Simulation summary

- RuCo2Ir2ZnGa2 (space group P4mm): DFT-PBEsol density of electronic states g(E) within roughly 0.2 eV on either side of the Fermi level 0.570 states/eV per atom, spin polarisation in the vicinity of the Fermi level 11.16 %, largest local spin magnetic moment μ_spin 1.390 μB
- orthorhombic C2Si3 (space group Imma), P = 4.5 GPa: DFT-HSE06 (remark: doubtful) density of electronic states g(E) within roughly 0.2 eV on either side of the Fermi level 0.104 states/eV per atom
- trigonal CMo2N3Nb2 (space group P3m1), +2.4% axial strain in the [0001] direction: DFT-r2SCAN density of electronic states g(E) within roughly 0.2 eV on either side of the Fermi level 0.334 states/eV per atom, total energy per atom referenced to zero strain 10.38 meV atom⁻¹, σ_uniaxial (tensile > 0) 13.49 GPa
- AgCl4 (space group C2/m): rev-vdW-DF2 (remark: doubtful) density of electronic states g(E) within roughly 0.2 eV on either side of the Fermi level 0.570 states/eV per atom
- BaCuZn3 (space group Pm-3m), on the lattice of BaPtZn3: DFT-PBEsol density of electronic states g(E) within roughly 0.2 eV on either side of the Fermi level 0.621 states/eV per atom, modulus of rigidity (Hill average) 21.44 GPa, polycrystalline Young's modulus (Hill) 53.66 GPa, C11 98.24 GPa, C12 4.83 GPa, C44 11.96 GPa
- NiAs-type aluminum arsenide, (0001)-plane biaxial strain: +1%: DFT-PBEsol density of electronic states g(E) within roughly 0.2 eV on either side of the Fermi level 0.187 states/eV per atom, ⟨vF⟩ 7.109 10⁵ m/s, total energy per atom referenced to zero strain 1.224 meV atom⁻¹, average in-plane stress (tensile positive) 1.292 GPa
- hexagonal calcium iridate (space group P6_322), P = 4 GPa: DFT (LDA) density of electronic states g(E) within roughly 0.2 eV on either side of the Fermi level 0.516 states/eV per atom
- monoclinic O4PtTi (space group P2/m): rev-vdW-DF2 density of electronic states g(E) within roughly 0.2 eV on either side of the Fermi level 0.095 states/eV per atom, energy per atom referenced to the Imm2 structure -8.75 meV atom⁻¹
- orthorhombic MoNi3 (space group Pmmn), (010) in-plane biaxial strain of +2.4%, no out-of-plane cell relaxation: DFT-PBEsol density of electronic states g(E) within roughly 0.2 eV on either side of the Fermi level 0.760 states/eV per atom, total energy per atom referenced to zero strain 22.34 meV atom⁻¹, average in-plane stress (tensile positive) 12.65 GPa
- orthorhombic AgMo (space group Pmma): DFT-r2SCAN density of electronic states g(E) within roughly 0.2 eV on either side of the Fermi level 0.781 states/eV per atom, ⟨vF⟩ 4.026 10⁵ m/s
- tetragonal Fe7Sn (space group I4/mmm): AM05 density of electronic states g(E) within roughly 0.2 eV on either side of the Fermi level 0.913 states/eV per atom, spin polarisation in the vicinity of the Fermi level -3.25 %, largest local spin magnetic moment μ_spin 2.444 μB
- orthorhombic Ni2Pd3PtSi3 (space group Amm2), (001)-plane biaxial strain: +0.75%: revTPSS density of electronic states g(E) within roughly 0.2 eV on either side of the Fermi level 0.245 states/eV per atom
- rhombohedral S4Sn3Zn (space group R-3m): DFT-PBEsol density of electronic states g(E) within roughly 0.2 eV on either side of the Fermi level 0.088 states/eV per atom
- orthorhombic Ag4Ni (space group Immm): DFT-HSE06 density of electronic states g(E) within roughly 0.2 eV on either side of the Fermi level 0.294 states/eV per atom
- orthorhombic Au2Ga5SbSn (space group Imm2): DFT (LDA) density of electronic states g(E) within roughly 0.2 eV on either side of the Fermi level 0.436 states/eV per atom
- monoclinic CuFeHf4P2 (space group Pm): DFT-r2SCAN density of electronic states g(E) within roughly 0.2 eV on either side of the Fermi level 0.573 states/eV per atom